perovskite strontium cobaltite, spin-polarized, FM / MS2 / E_f: -1.91 eV atom⁻¹
H6 La1 Nd1 (space group R3̄m) / LDA / E_f: -0.72 eV atom⁻¹
ordered InP₀.₄As₀.₆ (space group R3m) / PBEsol (remark: doubtful: it includes the strain energy of another functional's geometry) / E_f: -0.18 eV atom⁻¹
Ge2 S5 Sb1 Sc1 (space group P3m1) / rev-vdW-DF2 / E_f: -0.82 eV atom⁻¹
Ge2 Se1 Sn1 Te2 (space group P3m1) / PET-OMAD-S (machine-learned potential) / E_f: -0.21 eV atom⁻¹
barium aluminum niobate (space group P4/mmm) / LDA (remark: doubtful: it includes the strain energy of another functional's geometry) / E_f: -3.28 eV atom⁻¹
Al1 As7 In6 (space group I4̄m2) / r2SCAN+rVV10 (remark: doubtful: it includes the strain energy of another functional's geometry) / E_f: -0.39 eV atom⁻¹
NaLi6Sc (space group R-3m) / LAK (remark: doubtful: it includes the strain energy of another functional's geometry) / E_f: 0.15 eV atom⁻¹
rhombohedral lanthanum aluminate / SevenNet-l3i5 (machine-learned potential) / E_f: -3.32 eV atom⁻¹; vs measured: formation enthalpy -1801.6 kJ/mol (perovskite, 298 K)
Nb1 O8 Ti1 V2 (space group Cmm2) / WC (remark: doubtful: it includes the strain energy of another functional's geometry) / E_f: -2.67 eV atom⁻¹
Ge1 Hf1 Mg2 O6 (space group Cc) / LDA (remark: doubtful: it includes the strain energy of another functional's geometry) / E_f: -2.78 eV atom⁻¹
Cd1 Cu2 Mg1 O4 (space group R3m) / vdW-DF-C09 (remark: doubtful: it includes the strain energy of another functional's geometry) / E_f: -1.29 eV atom⁻¹
Fe1 Mg1 O2 (space group R3̄m) / PBEsol / E_f: -1.81 eV atom⁻¹
C2 Sm1 V1 (space group P6₃/mmc) / PBE / E_f: -0.32 eV atom⁻¹
B2 Co1 Fe2 Pt1 (space group Pma2) / PBEsol / E_f: -0.24 eV atom⁻¹
ordered Cd₀.₂Zn₀.₈O (space group I4̄m2) / r2SCAN / E_f: -1.54 eV atom⁻¹
C1 N1 Zr2 (space group P3m1) / PBEsol / E_f: -1.49 eV atom⁻¹
hafnium oxide (space group P6₂22) / PBE / E_f: -3.34 eV atom⁻¹; vs measured: HfO2 (monoclinic, P21/c): formation enthalpy -1144.7 kJ/mol (298 K)
ordered InSe₀.₈₇₅S₀.₁₂₅ (space group P3m1) / optB86b-vdW (remark: doubtful: it includes the strain energy of another functional's geometry) / E_f: -0.49 eV atom⁻¹
As1 Sb1 Te5 Ti2 (space group P3m1) / optB88-vdW / E_f: -0.21 eV atom⁻¹
CuMgAlAs2 (space group Pmmm) / SevenNet-l3i5 (machine-learned potential) / E_f: -0.01 eV atom⁻¹
KLiTaNbO6 (space group R3) / SevenNet-l3i5+D3(BJ) (machine-learned potential) / E_f: -2.55 eV atom⁻¹
Cd3 Cu1 O8 Zn4 (space group Cm) / MACE-MPA-0 (machine-learned potential) / E_f: -1.25 eV atom⁻¹
Mn2Fe3 (space group Fmmm) / PBEsol / E_f: 0.05 eV atom⁻¹